DFT results

When YAsTe (#62) is calculated with a photovoltaic cell's simulation (drift-diffusion, with HSE06's gap and AMSET on r2SCAN's bands), the power conversion efficiency (PCE) under sunlight is 0.25 %, the FF under sunlight is 27 %, the short-circuit photocurrent normalised to incident solar power is 496 mA/W and the Voc under sunlight is 0.02 V.

We ran a photovoltaic cell's simulation (drift-diffusion, with HSE06's gap and AMSET on r2SCAN+U's bands) on Ti2SnO6 (P42/mnm) (light: sun, lifetime: 1, gap: HSE06, bands: semilocal) and found that its power conversion efficiency (PCE) under sunlight is 0.106 %, its Voc under sunlight is 2.15 V, its short-circuit photocurrent normalised to incident solar power is 1 mA/W and its FF under sunlight is 60 %.

When orthorhombic perovskite bismuth indate (#33) is calculated with a photovoltaic cell's simulation (drift-diffusion, with HSE06's gap and AMSET on r2SCAN's bands), the power conversion efficiency (PCE) under sunlight is 0.099 %, the FF under sunlight is 84 %, the short-circuit photocurrent normalised to incident solar power is 0 mA/W and the Voc under sunlight is 2.65 V.

When Rb2GeS3 (#12) (light: sun, lifetime: 1, gap: HSE06, bands: semilocal, electron mobility: 11, hole mobility: 7.3, shift: -0.09) is calculated with a photovoltaic cell's simulation (drift-diffusion from r2SCAN+rVV10 and HSE06, with an input set by hand) (remark: with an input set by hand), the power conversion efficiency (PCE) under sunlight is 0.428 %, the Voc under sunlight is 2.29 V, the short-circuit photocurrent normalised to incident solar power is 2 mA/W and the FF under sunlight is 76 %.

We ran a photovoltaic cell's simulation (drift-diffusion from r2SCAN+rVV10 and HSE06, with an input set by hand) on Ge4Se3S (#2) (light: sun, lifetime: 1, gap: HSE06, bands: semilocal, electron mobility: 140, shift: 0.24) (remark: with an input set by hand) and found that its power conversion efficiency (PCE) under sunlight is 12.2 %, its Voc under sunlight is 0.93 V, its short-circuit photocurrent normalised to incident solar power is 166 mA/W and its FF under sunlight is 79 %.

We ran a photovoltaic cell's simulation (drift-diffusion, with HSE06's gap and AMSET on r2SCAN's bands) on Be2SnGeAs4 (#82) and found that its power conversion efficiency (PCE) under sunlight is 7.17 %, its FF under sunlight is 69 %, its short-circuit photocurrent normalised to incident solar power is 221 mA/W and its Voc under sunlight is 0.47 V.

When Ca2PI (R-3m) is calculated with a photovoltaic cell's simulation (drift-diffusion, with HSE06's gap and AMSET on r2SCAN's bands), the power conversion efficiency (PCE) under sunlight is 4.4 %, the FF under sunlight is 84 %, the short-circuit photocurrent normalised to incident solar power is 33 mA/W and the Voc under sunlight is 1.60 V.

When chalcopyrite-type NaPN2 is calculated with a photovoltaic cell's simulation (drift-diffusion, with HSE06's gap and AMSET on r2SCAN's bands), the power conversion efficiency (PCE) under sunlight is 0 %.